{"compound": "PdLa2BaO5", "space_group": "P4/mbm, no. 127", "method": "r2SCAN, with faces that a learned potential relaxed and DFT didn't", "energy of formation of a 5 nm nanocrystal based on surface slabs optimised with an ML potential instead of DFT [eV/atom]": -2.714}
{"compound": "ScBaSb", "space_group": "I4/mmm, no. 139", "system": "face: (0 0 1)", "method": "r2SCAN+rVV10, with faces that a learned potential relaxed and DFT didn't", "energy of formation of a 5 nm nanocrystal based on surface slabs optimised with an ML potential instead of DFT [eV/atom]": -0.821}
{"compound": "Y2Ni2Br", "space_group": "P63/mmc", "method": "PBEsol, with faces that a learned potential relaxed and DFT didn't", "energy of formation of a 5 nm nanocrystal based on surface slabs optimised with an ML potential instead of DFT [eV/atom]": -0.651}
{"compound": "AlTmO3", "space_group": "P63/mmc, no. 194", "method": "PBEsol, with faces that a learned potential relaxed and DFT didn't", "energy of formation of a 5 nm nanocrystal based on surface slabs optimised with an ML potential instead of DFT [eV/atom]": -3.258}
{"compound": "kyawthuite (BiSbO4)", "space_group": "C2/c, no. 15", "method": "r2SCAN, with faces that a learned potential relaxed and DFT didn't", "energy of formation of a 5 nm nanocrystal based on surface slabs optimised with an ML potential instead of DFT [eV/atom]": -1.401}
{"compound": "Y2O2ICl", "space_group": "P4mm, no. 99", "system": "face: (0 0 1)", "method": "r2SCAN+rVV10, with faces that a learned potential relaxed and DFT didn't", "energy of formation of a 5 nm nanocrystal based on surface slabs optimised with an ML potential instead of DFT [eV/atom]": -3.163}
{"compound": "GaTi3C2 MAX phase", "method": "r2SCAN, with faces that a learned potential relaxed and DFT didn't", "energy of formation of a 5 nm nanocrystal based on surface slabs optimised with an ML potential instead of DFT [eV/atom]": -0.644}
{"compound": "Eu2O2S", "space_group": "P-3m1, no. 164", "system": "face: (0 0 1)", "method": "r2SCAN, with faces that a learned potential relaxed and DFT didn't", "energy of formation of a 5 nm nanocrystal based on surface slabs optimised with an ML potential instead of DFT [eV/atom]": -2.708}
{"compound": "GaZnV2N", "space_group": "P3m1, no. 156", "method": "r2SCAN, with faces that a learned potential relaxed and DFT didn't", "energy of formation of a 5 nm nanocrystal based on surface slabs optimised with an ML potential instead of DFT [eV/atom]": -0.458}
{"compound": "Y3LiBr2", "space_group": "P-3m1, no. 164", "system": "face: (0 0 1)", "method": "r2SCAN, with faces that a learned potential relaxed and DFT didn't", "energy of formation of a 5 nm nanocrystal based on surface slabs optimised with an ML potential instead of DFT [eV/atom]": -0.854}
{"compound": "PbFCl-type GdOCl", "method": "r2SCAN, with faces that a learned potential relaxed and DFT didn't", "energy of formation of a 5 nm nanocrystal based on surface slabs optimised with an ML potential instead of DFT [eV/atom]": -3.273}
{"compound": "ScCuS2", "space_group": "P3m1, no. 156", "system": "face: (0 0 1)", "method": "r2SCAN, with faces that a learned potential relaxed and DFT didn't", "energy of formation of a 5 nm nanocrystal based on surface slabs optimised with an ML potential instead of DFT [eV/atom]": -1.384}
{"compound": "Sn2CaP2", "space_group": "R-3m, no. 166", "method": "r2SCAN+rVV10, with faces that a learned potential relaxed and DFT didn't", "energy of formation of a 5 nm nanocrystal based on surface slabs optimised with an ML potential instead of DFT [eV/atom]": -0.515}
{"compound": "SnMo5", "space_group": "P4/nmm, no. 129", "method": "r2SCAN, with faces that a learned potential relaxed and DFT didn't", "energy of formation of a 5 nm nanocrystal based on surface slabs optimised with an ML potential instead of DFT [eV/atom]": 0.350}
{"compound": "LaGaSi", "space_group": "I41md", "method": "r2SCAN, with faces that a learned potential relaxed and DFT didn't", "energy of formation of a 5 nm nanocrystal based on surface slabs optimised with an ML potential instead of DFT [eV/atom]": -0.602}
{"compound": "rutile MgF2", "space_group": "P42/mnm", "method": "r2SCAN, with faces that a learned potential relaxed and DFT didn't", "energy of formation of a 5 nm nanocrystal based on surface slabs optimised with an ML potential instead of DFT [eV/atom]": -3.760}
{"compound": "ZnO", "method": "r2SCAN, with faces that a learned potential relaxed and DFT didn't", "energy of formation of a 5 nm nanocrystal based on surface slabs optimised with an ML potential instead of DFT [eV/atom]": -1.490}
{"compound": "PtPbS3", "space_group": "Pnma, no. 62", "method": "r2SCAN, with faces that a learned potential relaxed and DFT didn't", "energy of formation of a 5 nm nanocrystal based on surface slabs optimised with an ML potential instead of DFT [eV/atom]": -0.389}
{"compound": "MgK2F4", "space_group": "I4/mmm, no. 139", "method": "r2SCAN, with faces that a learned potential relaxed and DFT didn't", "energy of formation of a 5 nm nanocrystal based on surface slabs optimised with an ML potential instead of DFT [eV/atom]": -3.342}
{"compound": "GaBaGeH", "space_group": "P3m1, no. 156", "system": "face: (0 0 1)", "method": "r2SCAN, with faces that a learned potential relaxed and DFT didn't", "energy of formation of a 5 nm nanocrystal based on surface slabs optimised with an ML potential instead of DFT [eV/atom]": -0.466}
{"compound": "Ni2Pr2I", "space_group": "P63/mmc, no. 194", "method": "r2SCAN, with faces that a learned potential relaxed and DFT didn't", "energy of formation of a 5 nm nanocrystal based on surface slabs optimised with an ML potential instead of DFT [eV/atom]": -0.540}
{"compound": "delta-Ni2Al3", "space_group": "P-3m1", "system": "face: (0 0 1)", "method": "r2SCAN, with faces that a learned potential relaxed and DFT didn't", "energy of formation of a 5 nm nanocrystal based on surface slabs optimised with an ML potential instead of DFT [eV/atom]": -0.422}
{"compound": "TbAl2Si2", "space_group": "P-3m1", "method": "r2SCAN, with faces that a learned potential relaxed and DFT didn't", "energy of formation of a 5 nm nanocrystal based on surface slabs optimised with an ML potential instead of DFT [eV/atom]": -0.249}
{"compound": "Ni4NdCa2", "space_group": "R-3m, no. 166", "system": "face: (0 0 1)", "method": "r2SCAN, with faces that a learned potential relaxed and DFT didn't", "energy of formation of a 5 nm nanocrystal based on surface slabs optimised with an ML potential instead of DFT [eV/atom]": -0.025}